## added oxygen atom in amorphous W<sub>2</sub>N, in one cell, at the most stable site, with nearby atoms W 2.05, W 2.10, W 2.11, W 2.17 Å away, without zero-point energy
PBEsol on rescaled r²SCAN geometries results
remark: not checked against measurements; a cell of the glass isn't fully settled; a learned potential made the glass
solution energy E<sub>s</sub> per dissolved atom at the energetically preferred site, from O<sub>2</sub> gas (spin S = 1): -3.52 eV

## Hf1 N1 (space group Fm-3m, No. 225), Al<sub>i</sub> center
PBEsol on r²SCAN geometries results
remark: not checked against measurements; it pushes an atom of N off its site
impurity formation energy of Al with μ_Al = E<sub>bulk</sub>(Al): 9.38 eV

## Si dangling bond with mixed back-bonding (two O, one Si) near SiO<sub>2</sub>-covered Si(110), 1.4 Å into the amorphous SiO2 from interface 1, total charge 0, reaction: Si• + H2O → Si-OH + H
r2SCAN results
remark: one path at one site in one model; the released atom ends up bonded, not free; an end point may not be fully relaxed; the path dips below its start; not checked against measurements
initial-state energy relative to the isolated neutral dangling bond and gas-phase H<sub>2</sub>O: -0.30 eV

## gas-phase reaction Ru(chd)(CO)3 → Ru(CO)3 + chd, chd: 1,3-cyclohexadiene
rev-vdW-DF2//PBE0-D3(BJ) results
remark: not checked against measurements
enthalpy of reaction at 298 K: 259.2 kJ mol⁻¹

## BF<sub>3</sub>_ads on tungsten (110)
rev-vdW-DF2 results
ΔZPE_ads: -0.02 eV
net QTAIM charge on the adsorbate: -0.83 e
work function shift on adsorption at 1 adsorbate per 1.14 nm²: 0.14 eV
upper end of the adsorbate's harmonic vibrational spectrum: 1024 cm-1

## In-Ga-Zn oxide (amorphous, 3:2:1 metal atomic ratio), In atom (bonded to 6 O; 3.05 Å from the defect) at interstitial H (charge +1; as a hydroxyl; nearest metals Ga at 2.4 Å, In at 2.6 Å, Zn at 2.6 Å, Ga at 2.8 Å and In at 3.1 Å)
r2SCAN results
remark: not checked against measurements; a learned potential made the glass; without the cell's charged background, about 0.2 eV higher per unit of positive charge; with the core hole its sign may differ
In 1s XPS binding energy shift (initial-state approximation) referenced to the mean of all In sites in the defect-free film: -0.52 eV
initial-state In 1s core-level binding energy shift relative to the same atom in the defect-free structure: 0.09 eV

## Pt2 Si1 (space group I4/mmm, No. 139), stoichiometric crystal
r²SCAN + transition-state theory with r²SCAN vibrations results
remark: this method missed its lab check on diffusion in compounds; a lower path may exist
activation energy for net-transport (non-tracer) diffusion of whole formula units in the basal plane at 300 °C: 3.33 eV
log10 of the mass-transport (not tracer) diffusion coefficient of whole formula units in cm²/s at 100 °C in the basal plane: -46.6
log10 of the mass-transport (not tracer) diffusion coefficient of whole formula units in cm²/s at 300 °C in the basal plane: -30.9
log10 of the mass-transport (not tracer) diffusion coefficient of whole formula units in cm²/s at 400 °C in the basal plane: -26.6
in-plane (basal) D<sub>0</sub> of the net-transport diffusivity of complete formula units, not tracer: 0.02 cm²/s
ΔV* of the net-transport diffusivity of whole formula units (not tracer), in the basal plane: 0.97 atomic volumes

## gas-phase reaction Li(hfac) → Li + hfac, hfac: hexafluoroacetylacetonato
ωB97M(2)//PBE0-D3(BJ) results
remark: not checked against measurements
BDE at 298 K: 526.5 kJ mol⁻¹

## an O vacancy in amorphous In-Zn oxide (In:Zn = 1:3), 153-atom sample no. 6
HSE06 results
remark: a learned potential made the glass; not checked against measurements; corrected for the glass's own relaxation
long-range migration enthalpy E<sub>m</sub> from the ground-state site, q = +2: 1.51 eV

## rutile TiO<sub>2</sub> codoped with 1 Pb_Ti and 2 Ta_Ti per 8 f.u., lowest arrangement found, stress-free, space group Cm, the ideal rutile cell's axes a ≤ b, single domain at 0 K and fixed strain
PBEsol results
remark: the same calculation in r2SCAN+rVV10 missed its lab check; the cell is polar, so this may be a frozen ferroelectric's response; undoped rutile TiO2 comes out much too soft
lowest principal static dielectric constant: 16.5
middle principal value of the diagonalised static permittivity tensor: 39.7
largest principal zero-frequency dielectric constant: 42.6

## gas-phase reaction Ir(MeCp)(C2H4)2 → Ir(MeCp)(C2H4) + C2H4
r²SCAN-D4//PBE0-D3(BJ) results
remark: not checked against measurements
BDE at 298 K: 203.8 kJ mol⁻¹

## amorphous In-Ga-Zn oxide (In:Ga:Zn = 3:1:2), O atom (bonded to 4 In; 3.47 Å from the defect) at interstitial H (charge +1; as a hydroxyl; nearest metals Zn at 2.2 Å, Ga at 2.5 Å, In at 2.6 Å, In at 2.9 Å and In at 2.9 Å)
r2SCAN results
remark: not checked against measurements; a learned potential made the glass; without the cell's charged background, about 0.2 eV higher per unit of positive charge; with the core hole its sign may differ
O 1s XPS binding energy shift (initial-state approximation) referenced to the mean of all O sites in the defect-free film: -0.21 eV
initial-state O 1s core-level binding energy shift relative to the same atom in the defect-free structure: -0.05 eV